Computed values

- HfO2 in P42/nmc, -1.5% biaxial strain in the (110) plane: GGA-PBEsol wavenumber of the lowest-lying optical phonon at the Brillouin zone centre (negative if imaginary) 106.0 cm^-1, lattice thermal conductivity at 300 K, averaged over x, y and z 6.715 W/(m·K), lattice thermal conductivity perpendicular to the c axis at 300 K 7.308 W/(m·K), lattice thermal conductivity κL along c at 300 K 5.530 W/(m·K), directionally averaged lattice thermal conductivity at 300 K without isotope scattering 6.723 W/(m·K); vs measured: unstrained HfO2 (monoclinic, P21/c): thermal conductivity = 1.14 W/(m K); unstrained HfO2 (phase not stated): thermal conductivity = 1.14 W/(m K) (298 to 698 K), thermal conductivity = 1.73 W/(m K) (ceramic, density 9.0 g/cm3)
- monoclinic Te4O4Se3S in Cm: MACE-MPA-0+D3(BJ) (machine-learned potential) highest Γ-point phonon frequency of the simulation cell 564.0 cm^-1, enthalpy of mixing ΔH_mix from the P21/m end members TeOSe and TeOS -2.454 meV/atom
- tetragonal PdWTiHf in P4mm: SevenNet-0 (machine-learned potential) wavenumber of the lowest-lying optical phonon at the Brillouin zone centre (negative if imaginary) 70.85 cm^-1
- cubic ZnAuHfMg in F-43m: PBEsol+SOC theoretical band gap 0.00 eV
- SrSc2O4 in Ama2, +1% biaxial strain in the (010) plane, other dimensions held: GGA-PBEsol wavenumber of the lowest-lying optical phonon at the Brillouin zone centre (negative if imaginary) -40.83 cm^-1, direction-averaged optical dielectric constant 3.485, directionally averaged long-wavelength refractive index 1.867
- orthorhombic NbInO4 in Pnc2, -1.2% biaxial strain in the (001) plane: r²SCAN unit cell dimension a 5.138 Å, length of lattice vector b 4.773 Å, unit-cell parameter c 5.886 Å, D_calc 6.253 g/cm3, mean nearest-neighbor separation 1.934 Å, shortest O–neighbor distance in the first coordination shell 1.871 Å
- HfZr2O6 in P-31m: GGA-PBEsol electron band mass 1.05 m₀
- trigonal Zn2HgMgTe4 in P3m1: PBE0 mean atomic volume 31.7 Å3/atom
- pyrochlore Sc2Si2O7, at 4 GPa: r²SCAN wavenumber of the lowest-lying optical phonon at the Brillouin zone centre (negative if imaginary) 42.97 cm^-1
- trigonal AlIn2P2As in P3m1: PET-MAD-S 1.6 (machine-learned potential) mean atomic volume 24.8 Å3/atom
- cubic Al2RuRh in Fm-3m, on the lattice of RhCoAl2: r²SCAN (remark: without LO-TO splitting) highest phonon wavenumber at q = 0 (without LO–TO splitting) 387 cm^-1
- tetragonal TaTiN in P4/mmm: r²SCAN mean atomic volume 12.6 Å3/atom